DFT results

With HSE06@PBE, we obtain for Ba₂LaNbO₆ (C2/m) (-2% biaxial strain in the (100) plane) a computed smallest direct gap of 5.174 eV.
In experiments on MgF2 (P42/mnm), the band gap is 12.0 eV. With r²SCAN, we obtain for sellaite (magnesium fluoride) a computed smallest direct gap of 8.042 eV.